First-principles data

scheelite-type ScVO4 [I41/a], Na substituting for Sc, 1 in 4 / r2SCAN+D3(BJ) / substitution energy 9.04 eV
tetragonal CaFeP<sub>2</sub>Ru [No. 119], Te at the P position (TeP), 1/10 substitution / r2SCAN+rVV10 / substitution energy 2.15 eV